Computed values

magnesium metavanadate(001) surface (space group C2/c) (film thickness 5.4 Å) was studied in PBEsol+U, where its ionization energy equals 7.16 eV. Within HSE06, As4Mg2SiSn(100) surface (space group I-4) (film thickness 12.0 Å) is found to have an ionization energy of 5.16 eV. Within GGA-PBEsol, dimagnesium tricarbide(010) surface (space group C2/m) (film thickness 11.6 Å) is found to have a surface formation energy of 0.78 J m-2. Within HSEsol, C2SiTa(010) surface (space group Cm) (film thickness 6.5 Å) (remark: doubtful: it includes the strain energy of another functional's geometry) is found to have a surface formation energy of 2.10 J m-2. AlGa3InP5(100) surface (space group Imm2) (film thickness 7.8 Å) was studied in HSE06 (remark: doubtful: it includes the strain energy of another functional's geometry), where its surface formation energy equals 0.82 J m-2. A neutral F interstitial in In5AlN3P3 (space group P3m1) (36-atom cell) was studied in SG4, where its DOS within ~0.4 eV of E_F equals 0.131 states/eV per atom. BiTeY2(11-20) surface (space group R-3m) (film thickness 6.6 Å) was studied in SG4 (remark: doubtful: it includes the strain energy of another functional's geometry), where its surface formation energy equals 0.96 J m-2. A neutral Ge vacancy (next to 1 C) in Ge4Si3C3 (space group Cm) (30-atom cell, from the pure elements) was studied in optB86b-vdW (remark: doubtful: it includes the strain energy of another functional's geometry), where its ΔE_f equals 0.33 eV. Within HSE06, a neutral In interstitial in RuIn2 (space group P4/mmm) (24-atom cell, In-rich) (remark: doubtful: it includes the strain energy of another functional's geometry) is found to have a ΔE_f of 1.84 eV. TiTaCoRuAl4 (space group Pmm2) was studied in PBEsol+DMFT, where its theoretical band gap equals 0.00 eV. Within HSE06, a slab model of the (001) surface of Cu3Sn (approximately 10 Å thick, with In on the outermost Sn sites) (remark: doubtful) is found to have an electron work function of 4.29 eV. D019 Ir3W was studied in vdW-DF3-opt1, where its DOS within ~0.4 eV of E_F equals 0.580 states/eV per atom.